First-principles data

Q: What does r2SCAN give for a C dangling bond (backed by three Si) near the interface of SiO2 on the polar faces of 4H-SiC (0.8 Å into the 4H-SiC from interface 2, the C face, (000-1), of 4H-SiC against SiO2, total charge -1, reaction: C-H → bare C + H in a nearby bond) (remark: one path at one site in one model; the bonds that change differ from those named; the products have a lower arrangement; the same calculation in HSE06 missed its lab check)?
A: The energy of the final state relative to the neutral passivated site alone and an electron at the conduction edge of 4H-SiC is 3.73 eV.